Calculated properties

Zn substituting for Y in cubic yttrium sesquioxide (charge +2, spin 3/2, on the Y site with 6 O at a mean 2.28 Å, about C3 symmetry, nucleus: O with 3 Y at 2.30 to 2.39 Å, with the most spin, mean of 3 alike) was studied in hybrid DFT (HSE06) (remark: a lower, rearranged state exists; the ground state is unsure), where its p contribution to the site's PAW-sphere spin magnetisation equals 0.663 electrons. Ni substituting for Mg in rock-salt magnesium monoxide (charge +1, spin 1/2, about D4h symmetry, nucleus: O with 1 Ni at 1.95 Å and 5 Mg at 2.11 to 2.31 Å, 1.95 Å from the atom with the most spin, mean of 4 alike) was studied in hybrid DFT (HSE06), where its p contribution to the site's PAW-sphere spin magnetisation equals -0.024 electrons. Cl substituting for O paired with Sc substituting for Zr in baddeleyite (zirconium(IV) oxide) (charge +1, spin 1/2, on the O site with 3 Zr at a mean 2.09 Å, about C1 symmetry, nucleus: O with 4 Zr at 2.16 to 2.27 Å, 2.82 Å from the atom with the most spin) was studied in hybrid DFT (HSE06) (remark: this charge is never the stable one), where its p contribution to the site's PAW-sphere spin magnetisation equals 0.017 electrons. N substituting for O paired with a Cu interstitial in monoclinic hafnium(IV) oxide (charge -1, spin 1/2, on the O site with 4 Hf at a mean 2.20 Å, about C1 symmetry, nucleus: O with 1 Cu at 1.97 Å and 3 Hf at 2.10 to 2.20 Å, 1.97 Å from the atom with the most spin) was studied in hybrid DFT (HSE06) (remark: this charge is never the stable one), where its p contribution to the site's PAW-sphere spin magnetisation equals 0.047 electrons. Within hybrid DFT (HSE06), Si substituting for B in h-boron nitride in P63/mmc, no. 194 (at the measured lattice, charge 0, spin 1/2, about C3v symmetry, nucleus: N with 3 B at 1.45 Å, 3.08 Å from the atom with the most spin) is found to have a p contribution to the site's PAW-sphere spin magnetisation of 0.044 electrons. B substituting for Al paired with Ca substituting for Al in wurtzite aluminium nitride (charge 0, spin 1/2, about Cs symmetry, nucleus: N with 1 B at 1.44 Å, 2 Al at 1.89 Å and 1 Ca at 2.25 Å, 3.36 Å from the atom with the most spin) was studied in hybrid DFT (HSE06), where its p contribution to the site's PAW-sphere spin magnetisation equals 0.017 electrons. C substituting for N paired with a N antisite on the O site in sinoite (disilicon dinitride oxide) (charge +1, spin 1/2, about C1 symmetry, nucleus: N with 1 C at 1.48 Å and 2 Si at 1.71 to 1.87 Å, part of the defect and with the most spin) was studied in hybrid DFT (HSE06), where its p contribution to the site's PAW-sphere spin magnetisation equals 0.303 electrons. Ru on Al's site in α-Al2O3 in R-3c (charge +2, spin 3/2, about C3 symmetry, nucleus: O with 1 Ru at 1.89 Å and 3 Al at 1.91 to 2.06 Å, 1.89 Å from the atom with the most spin, mean of 3 alike) was studied in hybrid DFT (HSE06), where its p contribution to the site's PAW-sphere spin magnetisation equals 0.139 electrons. Within hybrid DFT (HSE06), P substituting for Si paired with P substituting for Si in zircon-type hafnium(IV) silicate (charge -1, spin 1/2, about C1 symmetry, nucleus: O with 1 P at 1.72 Å and 2 Hf at 2.11 to 2.12 Å, 1.72 Å from the atom with the most spin, the higher in isotropic coupling's size of 2 such) (remark: this charge is never the stable one) is found to have a p contribution to the site's PAW-sphere spin magnetisation of 0.078 electrons. Within hybrid DFT (HSE06), Mo substituting for Ge in rutile germanium(IV) oxide in P42/mnm, no. 136 (charge +1, spin 1/2, about D2h symmetry, nucleus: O with 2 Ge at 1.91 to 1.92 Å and 1 Mo at 1.92 Å, 1.92 Å from the atom with the most spin, mean of 2 alike) is found to have a p contribution to the site's PAW-sphere spin magnetisation of -0.013 electrons.